When Ru(cyclo[CH2CHCHCHCHCH]) adsorbed on Ru(0001) precovered with 9.8 O per nm² (1.02 nm² cell) is calculated with rev-vdW-DF2, the minimum Ru-Ru bond length between adsorbate and surface is 2.45 angstrom, the longest Ru–C bond in the adsorbed species is 2.20 angstrom and the longest carbon-carbon bond length in the adsorbate is 1.51 angstrom.